First-principles data

Within r²SCAN+rVV10, wz-Al0.67Sc0.33N with a cation-site Gd concentration of 16.7% (stress-free, one quasi-random Al24Sc16Gd8N48 cell) is found to have a mean Bader charge on Al atoms of 2.48 e, a mean Bader charge on Sc atoms of 1.88 e, a mean Bader charge on Gd atoms of 1.86 e and a mean Bader charge on N atoms of -2.18 e. Al-doped monoclinic Hf0.5Zr0.5O2 (P21/c) with Al on 6.25% of cation sites and charge-compensating vacancies on 1.56% of O sites (clamped to the polar phase's (001) plane at +1% biaxial strain, in its own lowest orientation, one quasi-random Hf15Zr15Al2O63 cell) was studied in r²SCAN+rVV10, where its mean Bader charge on Al atoms equals 2.59 e, its mean Bader charge on Hf atoms equals 2.72 e, its mean Bader charge on Zr atoms equals 2.68 e and its mean Bader charge on O atoms equals -1.37 e. AlN, layered hexagonal, buckling suppressed by constraint, Ga dopant on 8.33% of cation sites (stress-free, one quasi-random Al44Ga4N48 cell) was studied in r²SCAN+rVV10, where its mean Bader charge on Al atoms equals 2.53 e, its mean Bader charge on Ga atoms equals 1.74 e and its mean Bader charge on N atoms equals -2.46 e. Within r²SCAN+rVV10, wurtzite AlN with Mg on 8.33% of the cation sites and Si on 8.33% of the cation sites (stress-free, one quasi-random Al40Mg4Si4N48 cell) is found to have a mean Bader charge on Al atoms of 2.50 e, a mean Bader charge on Mg atoms of 1.69 e, a mean Bader charge on Si atoms of 3.14 e and a mean Bader charge on N atoms of -2.49 e. Within r²SCAN+rVV10, wurtzite Al0.67Sc0.33N with Si on 2.08% of the cation sites and C on 2.08% of the anion sites (stress-free, one quasi-random Al31Sc16SiCN47 cell) is found to have a mean Bader charge on Al atoms of 2.49 e, a mean Bader charge on Sc atoms of 1.88 e, a mean Bader charge on Si atoms of 3.07 e, a mean Bader charge on N atoms of -2.29 e and a mean Bader charge on C atoms of -2.62 e. Within r²SCAN+rVV10, wz-Al0.75Sc0.25N with a cation-site La concentration of 8.33% ((0001) film at -1% biaxial strain, one quasi-random Al32Sc12La4N48 cell) is found to have a mean Bader charge on Al atoms of 2.49 e, a mean Bader charge on La atoms of 1.79 e, a mean Bader charge on Sc atoms of 1.88 e and a mean Bader charge on N atoms of -2.28 e. AlN (wurtzite), Zn content 8.33% and Hf content 8.33% of cation sites ((0001) film at 0% biaxial strain, one quasi-random Al40Zn4Hf4N48 cell) was studied in r²SCAN+rVV10, where its mean Bader charge on Al atoms equals 2.50 e, its mean Bader charge on Zn atoms equals 1.09 e, its mean Bader charge on Hf atoms equals 2.33 e and its mean Bader charge on N atoms equals -2.37 e. Within r²SCAN+rVV10, AlN, layered hexagonal, buckling suppressed by constraint, B dopant on 16.7% of cation sites (clamped to the wurtzite phase's (0001) plane at -2% biaxial strain, one quasi-random Al40B8N48 cell) is found to have a mean Bader charge on Al atoms of 2.51 e, a mean Bader charge on B atoms of 2.30 e and a mean Bader charge on N atoms of -2.47 e. wurtzite AlN with Sc on 41.7% of the cation sites ((0001) film at +1% biaxial strain, one quasi-random Al28Sc20N48 cell) was studied in r²SCAN+rVV10, where its mean Bader charge on Al atoms equals 2.49 e, its mean Bader charge on Sc atoms equals 1.88 e and its mean Bader charge on N atoms equals -2.24 e. rock salt Al0.67Sc0.33N with Be on 8.33% of the cation sites and O on 8.33% of the anion sites (stress-free, one quasi-random Al28Sc16Be4N44O4 cell) was studied in r²SCAN+rVV10, where its mean Bader charge on Al atoms equals 2.53 e, its mean Bader charge on Sc atoms equals 1.91 e, its mean Bader charge on Be atoms equals 1.73 e, its mean Bader charge on N atoms equals -2.32 e and its mean Bader charge on O atoms equals -1.54 e. Within r²SCAN+rVV10, wz-Al0.67Sc0.33N with a cation-site B concentration of 8.33% (stress-free, one quasi-random Al28Sc16B4N48 cell) is found to have a mean Bader charge on Al atoms of 2.49 e, a mean Bader charge on Sc atoms of 1.89 e, a mean Bader charge on B atoms of 2.25 e and a mean Bader charge on N atoms of -2.27 e. Within r²SCAN+rVV10, AlN in the flat-layer P6_3/mmc-type hexagonal structure (planarity imposed), with Li on 4.17% and Ti on 8.33% of cation sites (stress-free, one quasi-random Al42Ti4Li2N48 cell) is found to have a mean Bader charge on Al atoms of 2.53 e, a mean Bader charge on Ti atoms of 2.06 e, a mean Bader charge on Li atoms of 0.88 e and a mean Bader charge on N atoms of -2.42 e. Within r²SCAN+rVV10, ZB AlN containing 27.1% scandium (cation basis) (stress-free, one quasi-random Al35Sc13N48 cell) is found to have a mean Bader charge on Al atoms of 2.48 e, a mean Bader charge on Sc atoms of 1.86 e and a mean Bader charge on N atoms of -2.32 e. antipolar orthorhombic (Pbca) ZrO2 with Al on 18.8% of the cation sites and compensating vacancies on 4.69% of the O sites (stress-free, one quasi-random Zr26Al6O61 cell) was studied in r²SCAN+rVV10, where its mean Bader charge on Al atoms equals 2.59 e, its mean Bader charge on Zr atoms equals 2.68 e and its mean Bader charge on O atoms equals -1.40 e. Within r²SCAN+rVV10, wurtzite Al0.75Sc0.25N with Mg on 8.33% of the cation sites and Si on 8.33% of the cation sites (stress-free, one quasi-random Al28Sc12Si4Mg4N48 cell) is found to have a mean Bader charge on Al atoms of 2.49 e, a mean Bader charge on Si atoms of 3.14 e, a mean Bader charge on Sc atoms of 1.88 e, a mean Bader charge on Mg atoms of 1.70 e and a mean Bader charge on N atoms of -2.33 e. AlN, layered hexagonal, buckling suppressed by constraint, Yb dopant on 33.3% of cation sites (stress-free, one quasi-random Al32Yb16N48 cell) was studied in r²SCAN+rVV10, where its mean Bader charge on Al atoms equals 2.50 e, its mean Bader charge on Yb atoms equals 1.91 e and its mean Bader charge on N atoms equals -2.30 e. Within r²SCAN+rVV10, tetragonal (P42/nmc) ZrO2 co-doped with 6.25 at.% Al and 6.25 at.% V (cation basis) (stress-free, one quasi-random Zr28Al2V2O64 cell) (remark: the tetragonal cell is distorted, and is tetragonal only on average) is found to have a mean Bader charge on Al atoms of 2.59 e, a mean Bader charge on Zr atoms of 2.69 e, a mean Bader charge on V atoms of 2.31 e and a mean Bader charge on O atoms of -1.33 e. Within r²SCAN+rVV10, wurtzite AlN with Mg on 16.7% of the cation sites and Hf on 16.7% of the cation sites (stress-free, one quasi-random Al32Mg8Hf8N48 cell) is found to have a mean Bader charge on Al atoms of 2.49 e, a mean Bader charge on Mg atoms of 1.69 e, a mean Bader charge on Hf atoms of 2.32 e and a mean Bader charge on N atoms of -2.33 e. Within r²SCAN+rVV10, P21/c HfO2 co-doped with 3.12% Al and 3.12% Sc on the cation sublattice, charge-compensated by vacancies on 1.56% of O sites (stress-free, one quasi-random Hf30AlScO63 cell) is found to have a mean Bader charge on Al atoms of 2.59 e, a mean Bader charge on Hf atoms of 2.72 e, a mean Bader charge on Sc atoms of 2.12 e and a mean Bader charge on O atoms of -1.37 e. wz-AlN with a cation-site B concentration of 8.33% ((0001) film at +1% biaxial strain, one quasi-random Al44B4N48 cell) was studied in r²SCAN+rVV10, where its mean Bader charge on Al atoms equals 2.50 e, its mean Bader charge on B atoms equals 2.18 e and its mean Bader charge on N atoms equals -2.47 e. Within r²SCAN+rVV10, La-substituted wurtzite AlN (16.7% of all cation sites) with neighboring c-plane cation layers filled one by one (stress-free, Al40La8N48 cell) is found to have a mean Bader charge on Al atoms of 2.49 e, a mean Bader charge on La atoms of 1.69 e and a mean Bader charge on N atoms of -2.35 e. Within r²SCAN+rVV10, wz-AlN with a cation-site Lu concentration of 8.33% ((0001) film at -2% biaxial strain, one quasi-random Al44Lu4N48 cell) is found to have a mean Bader charge on Al atoms of 2.50 e, a mean Bader charge on Lu atoms of 1.91 e and a mean Bader charge on N atoms of -2.45 e. wurtzite Al0.67Sc0.33N with O on 12.5% of the anion sites and compensating vacancies on 4.17% of the cation sites (stress-free, one quasi-random Al30Sc16N42O6 cell) was studied in r²SCAN+rVV10, where its mean Bader charge on Al atoms equals 2.50 e, its mean Bader charge on Sc atoms equals 1.91 e, its mean Bader charge on N atoms equals -2.30 e and its mean Bader charge on O atoms equals -1.52 e. monoclinic Hf0.5Zr0.5O2 (P21/c) alloyed with Al and Ta at 12.5% and 12.5% of the metal sites, respectively (stress-free, one quasi-random Hf12Zr12Al4Ta4O64 cell) was studied in r²SCAN+rVV10, where its mean Bader charge on Al atoms equals 2.60 e, its mean Bader charge on Hf atoms equals 2.72 e, its mean Bader charge on Zr atoms equals 2.68 e, its mean Bader charge on Ta atoms equals 3.03 e and its mean Bader charge on O atoms equals -1.36 e. Within r²SCAN+rVV10, Al0.83Sc0.17N, layered hexagonal, buckling suppressed by constraint, In dopant on 8.33% of cation sites (stress-free, one quasi-random Al36Sc8In4N48 cell) is found to have a mean Bader charge on Al atoms of 2.51 e, a mean Bader charge on In atoms of 1.63 e, a mean Bader charge on Sc atoms of 1.89 e and a mean Bader charge on N atoms of -2.34 e. Within r²SCAN+rVV10, monoclinic (P21/c) HfO2 with Al on 12.5% of the cation sites and compensating vacancies on 3.12% of the O sites, with the dopants clustered on neighbouring sites (stress-free, Hf28Al4O62 cell) is found to have a mean Bader charge on Al atoms of 2.59 e, a mean Bader charge on Hf atoms of 2.72 e and a mean Bader charge on O atoms of -1.39 e. Within r²SCAN+rVV10, ZB AlN containing 4.17% yttrium (cation basis) (stress-free, one quasi-random Al46Y2N48 cell) is found to have a mean Bader charge on Al atoms of 2.49 e, a mean Bader charge on Y atoms of 1.95 e and a mean Bader charge on N atoms of -2.47 e. non-polar orthorhombic (Pbcn) HfO2 with Al on 6.25% of the cation sites and compensating vacancies on 1.56% of the O sites (clamped to the polar phase's (001) plane at -2% biaxial strain, in its own lowest orientation, one quasi-random Hf30Al2O63 cell) was studied in r²SCAN+rVV10, where its mean Bader charge on Al atoms equals 2.60 e, its mean Bader charge on Hf atoms equals 2.73 e and its mean Bader charge on O atoms equals -1.38 e. rock salt-type AlN:Cr (41.7% of cations) (stress-free, one quasi-random Al28Cr20N48 cell) was studied in r²SCAN+rVV10 (remark: an electronic state is unsure), where its mean Bader charge on Al atoms equals 2.54 e, its mean Bader charge on Cr atoms equals 1.63 e and its mean Bader charge on N atoms equals -2.16 e. Within r²SCAN+rVV10, wz-Al0.83Sc0.17N with a cation-site Y concentration of 4.17% (stress-free, one quasi-random Al38Sc8Y2N48 cell) is found to have a mean Bader charge on Al atoms of 2.49 e, a mean Bader charge on Y atoms of 1.96 e, a mean Bader charge on Sc atoms of 1.88 e and a mean Bader charge on N atoms of -2.37 e. wz-AlN with a cation-site Dy concentration of 8.33% (stress-free, one quasi-random Al44Dy4N48 cell) was studied in r²SCAN+rVV10, where its mean Bader charge on Al atoms equals 2.50 e, its mean Bader charge on Dy atoms equals 1.88 e and its mean Bader charge on N atoms equals -2.44 e. ZB Al0.75Sc0.25N containing 4.17% boron (cation basis) (stress-free, one quasi-random Al34Sc12B2N48 cell) was studied in r²SCAN+rVV10, where its mean Bader charge on Al atoms equals 2.48 e, its mean Bader charge on Sc atoms equals 1.86 e, its mean Bader charge on B atoms equals 2.15 e and its mean Bader charge on N atoms equals -2.31 e.